Calculated properties

With HSE06 with spin-orbit coupling where it matters, at 300 K, we obtain for HgInAsSe (R3m) a valence-band DOS effective mass md* from HSE06 of 0.31 m_e.
With DFT (r2SCAN), we obtain for Li3Cu4Si2 (P-3m1) an incompressibility of 94 GPa.
With DD-RSH-CAM with spin-orbit coupling, we obtain for monoclinic Sr3MgSi2O8 (tristrontium magnesium disilicate) (#15) a theoretical difference between the lowest direct and fundamental band gaps (E_dir − Eg) in DD-RSH-CAM of 0.01 eV.
Calculations on Pd16S7 (I-43m) (reactions: hydrogen, pH: 14) with RPBE yield a UL(HER) from RPBE of -0.16 V and a ΔG_H* (RPBE) of -0.16 eV.
Calculations on rhombohedral palladium zirconium fluoride (PdZrF6) (#148) with DFT (r2SCAN) yield an incompressibility of 12 GPa.
Calculations on rhombohedral K-Na compound K2Na5 (#166) with DFT (r2SCAN) yield a volume of 48 Å³/atom.
With DFT (r2SCAN), we obtain for monoclinic Zn2Sn2As3N (#5) a shear modulus of 40 GPa and a tensile modulus of 101 GPa.
With DFT (r2SCAN), we obtain for the H_{i} defect in hexagonal Ir-Zn compound IrZn15 (#187) an Eb of one added H atom of -0.72 eV and a volume change on inserting one H atom of 5.7 Å^3.
With DFT (r2SCAN), we obtain for orthorhombic Sr-Pd-Tl compound SrPd2Tl2(013) (#62) an E_vac − EF of 3.5 eV.
Calculations on Ga4AsSe3 (I4/mmm) with r2SCAN+rVV10 yield a volume of 20 Å³/atom.
With r2SCAN+rVV10, we obtain for monoclinic copper gallium selenide (CuGa5Se8) (#5) a density of 5.31 g/cm³, an energy above the convex hull of competing phases of 0 meV per atom and a crystal binding energy relative to isolated atoms of 3.58 eV/atom.
With DFT (r2SCAN), we obtain for rhombohedral Mn-Al compound MnAl5(11-26) (#167) an E_vac − EF of 4.2 eV.
With r2SCAN+rVV10, we obtain for monoclinic Ta2MoSeS5 (#8) a density of 6.61 g/cm³, an energy above the convex hull of competing phases of 18 meV per atom, a crystal binding energy relative to isolated atoms of 5.61 eV/atom and a density of states at the Fermi level of 0.44 per eV per atom.
With r2SCAN+rVV10, we obtain for monoclinic Ag8Hg3Ge4OsTe8S8 (#5) a magnetic moment of 0.0 μB per atom.
Calculations on the (10-12) face of trigonal yttrium titanium nitride (Y2TiN3) (#164) with DFT (r2SCAN) yield a γ_surf of 1.1 J m-2.
Calculations on Heusler Pd2TiIn(211) with DFT (r2SCAN) yield a γ_surf of 1.6 J m-2.
With r2SCAN+rVV10, we obtain for the (10-1) face of monoclinic Rb2Pt(CN)4 (rubidium tetracyanoplatinate(II)) (#14) a γ_surf of 0.2 J m-2.
With the study of a defect (r2SCAN, against HSE06's band edges), we obtain for Ni on Ga's site in beta-Ga2O3 (C2/m) a ΔEf of the defect at midgap under optimal growth conditions for its formation of 1.05 eV.
With the study of doping limits (r2SCAN, against HSE06's band edges), we obtain for tetragonal Ba4Sb2O (#107) a p-type doping limit above the VBM of -0.39 eV and an n-type doping limit (E_CBM − EF) of -0.67 eV.
With HSEsol, we obtain for tetragonal BaMg8Hg15Cd8S32 (#82) a theoretical band-gap energy (incl. SOC) of 1.70 eV, a density of 5.56 g/cm³ and an energy above the convex hull of competing phases of 40 meV per atom.
With DFT (PBEsol), we obtain for CsCl-type LiPd (Pm-3m) a density of 7.42 g/cm³, an energy above the convex hull of competing phases of 42 meV per atom and a density of states at the Fermi level of 0.38 per eV per atom.
Calculations on monoclinic Cu2MgSiSeS3 (#8) with an optimally tuned hybrid (PBE-based) yield a tuned short-range exact-exchange admixture of 25.4 % and a second central moment of the Wannier function used in the tuning procedure of 3.64 Å².
Calculations on Sc3Sb2S (P-3m1) with DFT (r2SCAN) yield an elongation of the equilibrium crystal habit of 1.02, a flatness of the Wulff polyhedron of 1, a proportion of the equilibrium particle surface occupied by the dominant facet type of 100 %, an average surface energy of the equilibrium crystal shape of 0.522 J m-2, an E_f of a 5 nm nanoparticle of -1.288 eV/atom and a sphericity Ψ of the equilibrium particle shape of 0.81.
With r2SCAN+rVV10, we obtain for rhombohedral InGaAsP (#160) a density of 5.03 g/cm³, an energy above the convex hull of competing phases of 88 meV per atom and a crystal binding energy relative to isolated atoms of 3.42 eV/atom.
Calculations on orthorhombic Ba-Sr-Bi compound BaSrBi3 (#52) with r2SCAN+rVV10 yield a ΔHf of -0.9 eV/atom.
With DFT (r2SCAN), we obtain for Fe3Ir2 (C2/m) a formation energy E_f of the most favorable swap defect between two different elements of 0.36 eV.
With DFT (r2SCAN), we obtain for L21 Ni2TaGa a magnetic moment of 0.0 μB per atom.
With DFT (r2SCAN), we obtain for Tb2Ir5P2 (P4/mmm) a density of 15.31 g/cm³, an energy above the convex hull of competing phases of -2 meV per atom and a density of states at the Fermi level of 0.30 per eV per atom.
With DFT (r2SCAN), we obtain for the (01-12) face of rhombohedral vanadium gallium carbide (V5Ga2C3) (#166) an E_vac − EF of 4.3 eV.
With DFT (r2SCAN), we obtain for the (331) face of cubic ZnSO4 (zinc sulphate) (#216) (remark: perhaps lowered by a distortion) a γ_surf of 0.4 J m-2.
Calculations on the (110) face of tetragonal titanium germanide (Ti3Ge) (#86) with the study of adsorption in HSE06 (starting from r2SCAN's structures) yield a HSE06 adsorption energy of H of -1.07 eV, a HSE06 adsorption energy of N of -2.12 eV and a difference in adsorption energies (H minus N) at the HSE06 level of 1.05 eV.
Calculations on monoclinic Gd3Ta12SbO36 (#8) with DFT (r2SCAN) yield a density of 8.38 g/cm³, an energy above the convex hull of competing phases of 15 meV per atom and a crystal binding energy relative to isolated atoms of 7.24 eV/atom.